RbK₃C₄O₄ (space group Amm2); SevenNet-0 (machine-learned potential) (remark: doubtful: the cell and its end members may not have kept one structure); energy of mixing from KCO and RbCO in the I4/mmm structure 5.000 meV/atom